Simulation summary

Ti6PdPt [Pm-3] by HSE -> volume 15.8 Å^3/atom
FeIr7 [Fm-3m], at 10 GPa by BEEF-vdW (remark: not the ground state) -> net magnetization 0.49 μ_B/atom
TiGeTe [P4/nmm] by GGA-PBEsol -> lowest ω_opt(Γ) (< 0 if imaginary) 96.74 cm⁻¹
B2NP [No. 31] by r²SCAN (remark: without LO-TO splitting) -> highest phonon wavenumber at q = 0 (without LO–TO splitting) 991 cm⁻¹
AlGaCu2Se4 [No. 121] by rMS-RPBEl -> volume 22.2 Å^3/atom
AlLuMgO4 [No. 74], [010] axis strained uniaxially by +1% by GGA-PBEsol -> lowest ω_opt(Γ) (< 0 if imaginary) 70.75 cm⁻¹, ε_∞ (isotropic average) 3.635, orientationally averaged refractive index in the long-wavelength limit 1.906
PtSO4 [I-4] by r²SCAN (remark: doubtful: two programs disagree under PBEsol) -> electron effective mass m* 3.64 m_0
Sr2PBr [No. 141] by r²SCAN -> formation energy per atom -1.85 eV atom⁻¹
VRh2 [Cmcm] by r²SCAN+rVV10 -> volume 13.4 Å^3/atom
Cd2MgS3 [No. 71], +3% shear deformation between [010] and [001] by DD-r²SCANH -> calculated E_g (direct) 1.966 eV
Al2InScN4 [No. 12] by GGA-PBEsol (remark: doubtful) -> hole conductivity effective mass (directional harmonic mean) 0.527 m_0
BiGaSeO6 [P312] by r²SCAN -> formation energy per atom -1.23 eV atom⁻¹
PdPt2Si [No. 69] by HSE (remark: doubtful: it includes the strain energy of another functional's geometry) -> formation energy per atom -0.66 eV atom⁻¹
ZrBaS3 [No. 12] by r²SCAN -> ρ 4.122 g/cm³, avg. NN distance r_NN 2.683 Å, lattice parameter along the a axis 12.07 Å, b 6.921 Å, unit-cell edge length c 6.383 Å, conventional unit-cell parameter β 101.1 deg
Cd4Zn3S5Te2 [R3m] by HSE -> volume 25.5 Å^3/atom
Ni2TaTi3 [No. 42], at the lattice parameters of Zr3TaNi2 by HSE -> calculated bandgap energy 0.00 eV